zinc citrate dihydrate (space group P-1); r2SCAN+rVV10; effective mass mn* for electrons 8° away from [1−1−1]: 4.2 m_0; effective mass mn* for electrons 24° away from [11−1]: 6.6 m_0; effective mass mn* for electrons 17° away from the a axis: 12 m_0
C13H14O7 (space group C2/c); r2SCAN+rVV10; me* (⊥ ab): 2.2 m_0; electron effective mass along the a axis: 13 m_0; electron effective mass along [010]: 37 m_0
Fr2TeCl4 (space group I4/mmm); r2SCAN+rVV10; conduction-band effective mass parallel to the ab plane: 0.72 m_0
CoTiTeO6 (space group P-31c); r2SCAN+U; conduction-band effective mass parallel to the ab plane: 0.90 m_0; c-axis electron effective mass: 5.1 m_0